{"compound": "CH₃NH₂* → CH₃NH* + H* on Al/Cu-terminated η2-CuAl(001) (axes b < c < a)", "method": "harmonic transition-state theory on optB88-vdW//rev-vdW-DF2", "remark": "the same calculation in rev-vdW-DF2 missed its lab check on barriers", "base-10 logarithm of the forward reaction rate constant in s⁻¹ at 200 °C": 5.3, "base-10 logarithm of the forward reaction rate constant in s⁻¹ at 300 °C": 6.7, "base-10 logarithm of the forward reaction rate constant in s⁻¹ at 400 °C": 7.6, "log10 kb (s⁻¹ per site, unit coverages) at 300 °C": 2.8, "log10 of the reactive sticking coefficient at 300 °C": 0.0}